* wet-etch step hydrolysing the Ge-H bond of GeH₂(SiH₃)-H (SiGe cluster model) with water and assisting H₃PO₄, direct reaction in 1 M etchant without forming an adduct, 3 extra explicit solvent waters: B3LYP-D4/C-PCM (remark: this method missed its lab check; ωB97M-V's barriers for Ge and SiGe are far above those from measured etch rates) Gibbs energy rise at 25 °C (between the two points that set ωB97M-V's barrier) 147.9 kJ/mol
* sapphire (Al₂O₃), molybdenum interstitial, total magnetic moment 3 μB for q = +3 and 2 μB for q = +2: DD-r2SCAN (remark: the same atoms are lower as another defect) transition level above valence band (+3/+2) 4.03 eV, transition level below conduction band (+3/+2) 6.12 eV
* bare ruthenium (0001) substrate, band of the skeletal bend at N bonded to two C, Ru and Ti (2 modes per cell) at the reacting site after the step Ti(NMe2)4 → Ti(NMe2)3* + NMe2*, cell area 1.0 nm²: r2SCAN+rVV10 (remark: the product may have lower forms) share of the named motion in the band 41 %
* monoclinic ZrO₂(001) hydroxylated to 7.5 bridged OH groups/nm², surface Zr atom (bonded to 6 O, and to O of the adsorbate; 1.1 Å below the adsorbate-free surface's top heavy atom) beside the adsorbed product of the step O-HfCl3* + H2O → O-HfCl2(OH)* + HCl (earlier: HfCl4 binds at O-H and loses Cl as HCl), areal coverage of 0.93 per square nanometer: r2SCAN on r2SCAN+rVV10 geometries (remark: the product may have lower forms) Bader charge of Zr (ground state) 2.69 e, Bader charge of Zr (with the core hole, counting its charge) 2.75 e
* one Ga atom on free-standing monolayer 1H-MoTe2 with O in place of one Te of the upper face, where it lands from above, in a periodic sheet of 63 atoms: r2SCAN+rVV10 highest filled level relative to the vacuum (on the atom's side) -4.28 eV, lowest empty level relative to the vacuum (on the atom's side) -3.91 eV
* initially bare hexagonal La₂O₃(0001) surface with 2 F in place of each of 3.3 O per nm², removal of one surface atom as LaF3(g), 1.20 nm² surface cell: RPBE//r2SCAN+rVV10 (remark: not checked against measurements; a rebuilt layer, which a real surface needn't reach; an upper bound) removal energy (at the easiest site found, with any ligands taken from the surface) 5.31 eV
* monoclinic HfO₂ (P2₁/c), lutetium-copper pair (Lu_Hf–Cuᵢ), charge +2, atom: O with 1 Cu at 1.82 Å, 2 Hf at 2.18 Å and 1 Lu at 2.30 Å, 1.8 Å from the defect: PBEsol ΔSCF on r2SCAN geometries (remark: such values missed their lab check; less sure, as charge may have moved towards the hole) core-level O 1s binding-energy shift (relative to the same site in the perfect crystal) 1.05 eV, core-level O 1s binding-energy shift (relative to the mean over O's sites in the perfect crystal) 0.81 eV
* hydroxylated low-cristobalite SiO₂(101) with 4.9 non-geminal silanols per nm², etch step (*NH)3SiF + HF(g) + HF(g) → (*NH)2SiF2 + *NH2 + HF(g) (HF breaking the Si-N back bond, with a second HF as the proton's relay; NH in place of three of the site's O neighbours), 1.63 nm² surface cell: ωB97M-V//r2SCAN+rVV10 (remark: not checked against measurements) reaction energy (from the separated reactants to the separated products) -0.46 eV, reaction energy (from the separated reactants to the separated products, at the best site found) -0.67 eV, reaction energy (from the separated reactants to the adsorbed products, before desorption) -0.92 eV
* gaseous P(tBu), name: (tert-butyl)phosphorus: binary-encounter-Bethe (BEB) theory on G0W0 levels//ωB97X-D3(BJ) (remark: this method missed its lab check) peak total electron-impact ionization cross section 15.7 Å²
* polar orthorhombic (Pca21) ZrO2 with Ba on 6.25% of the cation sites and compensating vacancies on 3.12% of the O sites, clamped to the polar phase's (111) plane at +2% biaxial strain, in its own lowest orientation, one quasi-random Zr30Ba2O62 cell: r2SCAN+rVV10 (remark: the best-oriented polar phase is strongly distorted) mean Bader charge of Ba 1.55 e, mean Bader charge of Zr 2.68 e, mean Bader charge of O -1.35 e
* ferroelectric LiNbO₃ (R3c), scandium incorporated on the niobium sublattice: HSE06 (remark: this charge state isn't settled) distance from the Sc atom to its nearest neighbour, O (charge -2) 2.02 Å, displacement of the Sc atom from the lattice site (charge -2) 0.05 Å
* amorphous oxide of In and Zn in the atomic ratio 2:1, In atom (neighbours O at 2.10, 2.13, 2.16, 2.16, 2.22 and 2.54 Å; nearest metal In at 3.13 Å; 2.95 Å from the defect) at interstitial H (charge +1; as a hydroxyl; nearest metals In at 2.6 Å, Zn at 2.6 Å, In at 2.7 Å, In at 2.7 Å and In at 3.0 Å): r2SCAN (remark: not checked against measurements; a learned potential made the glass; includes a lasting rearrangement of the glass; without the cell's charged background, about 0.2 eV higher per unit of positive charge; with the core hole its sign may differ) initial-state In 1s binding-energy shift (relative to its element's mean in the defect-free film) 0.00 eV, initial-state In 1s binding-energy shift (relative to the same atom without the defect) 0.24 eV
* clean p(2×2)-reconstructed Si(100) surface with asymmetric (buckled) dimers after uptake of 3.4 I atoms/nm², reaction HI(g) → I(surface) + 1/2 H2(g), 1.18 nm² surface cell: HSE06//r2SCAN+rVV10 (remark: r2SCAN+rVV10 missed its lab check on metals) mean reaction energy (from zero up to this coverage) -1.75 eV
* C₂H₂* → CHC* + H* on CsCl-type RuSi(110), Ru/Si termination, 9.3 SiCl per nm² precoverage, surface cell area 0.97 nm²: optB88-vdW//rev-vdW-DF2 (remark: the same calculation in rev-vdW-DF2 missed its lab check on clean surfaces' barriers; the surface itself rearranges; the layer rearranges into a lower form than its reference; the layer has a lower arrangement that the search missed; the top lies below the separated reactants or products) activation barrier from the adsorbed reactant 1.48 eV
* grain-boundary Ni in fcc Cu (Σ27 symmetric tilt, (115) plane, [11̄0] axis), A = 1.00 nm² per solute: PBEsol (remark: the same calculation in r2SCAN missed its lab check) segregation energy from a substitutional site in bulk Cu (negative if bound) (most stable site) -0.02 eV
* MoSSe bilayer undergoing AbA BcB → AbA CaC interlayer sliding, layers Se-Mo-S (lower) and S-Mo-Se (upper) counted from the bottom, at 1 GPa vertical pressure, sites listed from the bottom up, capitals for anions: LDA (remark: not checked against measurements) lattice constant (fixed at the lone layer's) 3.182 Å, change in the electrostatic potential step (vacuum above minus below) 237.3 mV, switchable 2D polarization (half the magnitude of the change in the vertical dipole per area) 1.051 pC/m, sliding barrier 28.69 meV per unit cell, sliding barrier per area 3.273 meV/Å², peak interlayer shear stress 906 MPa